Compound & Space group & System & Theory & Remark & Result & expt. \\
\hline
SiTe (silicon monotelluride) & C2 & two-dimensional crystal, 3 ML & DFT-LDA & - & calculated VBM–CBM gap 0.31 eV & bulk SiTe (amorphous): optical gap 1.24 eV (mobility edge to mobility edge transition, pump-probe reflectivity) \\
LiSbS(010) surface & P2_1/m & 6.5 Å thick layer & r²SCAN & doubtful: the cells may differ in a second way, such as a distortion that only some of them made, so their differences needn't come from the stated change & surface energy γ 0.53 J m⁻² & - \\
TaMoReSe6 (tantalum molybdenum rhenium selenide) & Cm & two-dimensional crystal, 3 ML & HSE06+D3 & - & calculated minimum direct band gap 1.458 eV & - \\
CdZnSSe & Pmn2_1 & - & HSE & - & enthalpy of formation -0.84 eV atom⁻¹ & - \\
Ba4SrCa3 & P4/mmm & Na substituting for Sr, 1 in 4 & r²SCAN & - & density of states N(E) averaged over approximately EF ± 0.4 eV 1.500 states/eV per atom & - \\
BiBr (bismuth monobromide) & P-1 & Pb dopant on a Bi site (site 1 of 4), sublattice concentration 1/16 & PBEsol+D3(BJ) & doubtful: it relaxed to a cell whose proportions differ from the given one's by over 8% & energy of substitution -0.07 eV & - \\
InCdBr3 (indium cadmium bromide) & Pnma & - & HSE & - & calculated minimum direct band gap 2.877 eV & - \\
Fe7InC2 (iron indium carbide) & Fm-3m & - & PBEsol+DMFT & - & maximum long-time d-shell magnetic moment in the paramagnetic phase 2.874 μB; maximum equal-time d-shell moment 3.009 μB & - \\
wurtzite manganese telluride(11-20) surface & - & 6.6 Å thick layer & GGA-PBEsol & not the ground state & mean nearest-neighbor separation 2.662 Å; slab thickness d between the centres of the outermost atoms 4.748 Å; minimum distance between any two atoms 2.644 Å & - \\
stannite Cu2HgGeTe4(100) surface & - & 9.2 Å thick layer & DFT-LDA & - & electron affinity 4.94 eV & - \\
hexagonal magnesium boron nitride & - & Lu dopant on a Mg site (4-fold site), sublattice concentration 1/24 & HSE & doubtful & total magnetic moment per cell 0.000 μB; maximum atom-resolved spin moment 0.000 μB & - \\
intermetallic Mg3Y2Cu(10-10) surface & P6_3/mmc & 10.2 Å thick layer & GGA-PBEsol & - & surface energy γ 0.98 J m⁻² & - \\
CsAu2P (cesium gold phosphide) & Cmcm & (010)-oriented surface, 21.6 Å thick layer & GGA-PBEsol & - & ionization potential (IP) 3.42 eV & - \\
BaI2O6 & C2/c & - & HSE & - & calculated VBM–CBM gap 5.10 eV & - \\
Hf6Nb6SnSi3 & R-3 & - & r²SCAN & - & density of states N(E) averaged over approximately EF ± 0.4 eV 0.897 states/eV per atom; mixing energy relative to Hf3Nb3Si2 and Hf3Nb3Sn2 in the R-3 structure 0.500 meV atom⁻¹ & - \\
AgCuTl2Cl6 (silver copper thallium chloride) & I4/mmm & (100)-oriented surface, 10.3 Å thick layer & DFT-LDA & - & density of states N(E) averaged over approximately EF ± 0.2 eV 0.160 states/eV per atom & - \\
intermetallic AgCu2 & - & slab model of the (11-20) surface, thickness ≈ 8 Å, indexed as {211} in the underlying cubic cell, Rh substituted for the outermost Ag & GGA-PBEsol & - & work function φ 4.79 eV & - \\
B2 W0.5Mo0.5 & - & neutral vacant W site, 32-atom supercell, Mo-rich conditions & PBEsol+SOC & - & formation energy E_f 3.24 eV & - \\
Y2Fe2CSn2 & C2/m & - & GGA-PBEsol & - & elastic Debye temperature θD 331.3 K & - \\
Gd2Te3 & Pnma & - & HSE & doubtful: it includes the strain energy of another functional's geometry & enthalpy of formation -1.61 eV atom⁻¹ & - \\
Rb2Cs2Au8As3P & C222 & - & r²SCAN & - & enthalpy of formation -0.43 eV atom⁻¹ & - \\
ScRh6P4 & P-6 & Ag substituting for Rh (11-fold site), 1 in 18 & r²SCAN & doubtful: the cells may differ in a second way, such as a distortion that only some of them made, so their differences needn't come from the stated change & lattice parameter a 6.978 Å; unit-cell edge length c 3.702 Å; average distance from the dopant site to its 11 nearest neighbors 2.725 Å; per-atom volume change ΔV/V0 1.212 % & - \\
In4GaAl3Sb8 (indium gallium aluminum antimonide) & P1 & - & HSE & - & calculated largest Eg near the Fermi energy 1.007 eV; calculated highest occupied to lowest unoccupied eigenvalue gap 1.007 eV & - \\
Sn2S3Se & P-1 & sheet, 1 layer & r²SCAN+rVV10 & doubtful & hole effective mass mh* harmonically averaged over directions 0.476 m_e & - \\